First-principles data

Mo1 Pd1 Ti1 Zr1 (F-43m), (110) surface, 6.8 Å thick layer by DFT (PBEsol) => surface formation energy 2.24 J m⁻²
Ti1 V1 Zn4 (P4/mmm), (110) surface, 7.7 Å thick layer by PET-OMat-S (machine-learned potential) => surface formation energy 1.41 J m⁻²
Cd3ZnS3Se (Cm), (010) surface, 10.2 Å film by DFT (PBEsol) => surface formation energy 0.34 J m⁻²
Fe1 N1 Ti3 (Cmcm), (110) surface, 8.6 Å thick layer by r2SCAN+rVV10 => surface formation energy 2.74 J m⁻²
orthorhombic CaVO3 (Pnma), (100) surface, 5.3 Å thick layer by r2SCAN meta-GGA => surface formation energy 1.14 J m⁻²
As1 Ga3 In1 N3 (Cm), (010) surface, 3.5 Å thick layer by r2SCAN meta-GGA => surface formation energy 0.35 J m⁻²
Ba3Ge4 (Immm), (010) surface, 5.0 Å film by optB88-vdW (remark: doubtful: it includes the strain energy of another functional's geometry) => surface formation energy 0.78 J m⁻²
Mg1 N5 Ti4 (Immm), (010) surface, 4.2 Å thick layer by DFT (PBEsol) => surface formation energy 1.42 J m⁻²
Al2 Ga3 P4 Sb1 (Imm2), (100) surface, 7.9 Å thick layer by DFT (PBEsol) => surface formation energy 0.78 J m⁻²
Mg2 Rh1 (Cmcm), (010) surface, 13.6 Å thick layer by DFT (PBEsol) => surface formation energy 1.29 J m⁻²
BaMgBiH (P3m1), (11-20) surface, 7.2 Å film by HSE06 hybrid DFT => surface formation energy 0.57 J m⁻²
Lu2MoO6 (I-42m), (101) surface, 11.6 Å film by PET-MAD-S 1.6 (machine-learned potential) => surface formation energy 0.91 J m⁻²
Ge1 N1 Sr2 Zn1 (P2_1/m), (010) surface, 5.6 Å thick layer by r2SCAN meta-GGA => surface formation energy 0.93 J m⁻²
Ag3 Li1 O6 Ru2 (C2/m), (010) surface, 8.9 Å thick layer by HSE06 hybrid DFT (remark: doubtful: it includes the strain energy of another functional's geometry) => surface formation energy 1.40 J m⁻²
Au1 Bi2 Sb1 (R-3m), (11-20) surface, 10.7 Å thick layer by rMS-RPBEl (remark: doubtful: it includes the strain energy of another functional's geometry) => surface formation energy 0.39 J m⁻²
Y2Pt2Bi (P4/mbm), (100) surface, 11.8 Å film by BEEF-vdW (remark: doubtful: it includes the strain energy of another functional's geometry) => surface formation energy 1.14 J m⁻²
Cu1 Sc3 (Pnma), (100) surface, 9.2 Å thick layer by DFT (PBEsol) => surface formation energy 1.42 J m⁻²
NaFeGe2O6 (C2/c), (001) surface, 5.3 Å film by r2SCAN+rVV10 (remark: not the ground state) => surface formation energy 1.40 J m⁻²
Zr2Zn2GaAl (P-6m2), (11-20) surface, 4.3 Å film by r2SCAN meta-GGA => surface formation energy 1.64 J m⁻²
Bi2 O6 Se1 (Ccce), (110) surface, 10.7 Å thick layer by HISS+SOC (remark: doubtful: it includes the strain energy of another functional's geometry) => surface formation energy 0.05 J m⁻²
NaLi2LaP2 (P-3m1), (11-20) surface, 10.7 Å film by optB86b-vdW (remark: doubtful: it includes the strain energy of another functional's geometry) => surface formation energy 1.06 J m⁻²
Ca1 P1 Rh1 (I4_1md), (110) surface, 10.2 Å thick layer by PET-MAD-S 1.6 (machine-learned potential) => surface formation energy 1.17 J m⁻²
Ga1 In1 Sb2 (Pmc2_1), (110) surface, 7.7 Å thick layer by SCAN+rVV10 (remark: doubtful: it includes the strain energy of another functional's geometry) => surface formation energy 0.51 J m⁻²
BaSnS3 (Pnma), (001) surface, 21.8 Å film by HSE06 hybrid DFT => surface formation energy 0.55 J m⁻²